DFT (LDA) predicts that Pt2PdNi3 intermetallic (P2/m, #10) (on the lattice of Co2PdNi3) has a near-Fermi-level density of states (DOS, window half-width ≈ 0.2 eV) of 1.683 states/eV per atom, an electron spin polarization in an energy window around EF of -26.34 % and a maximum spin magnetic moment on a single atom of 0.442 μB.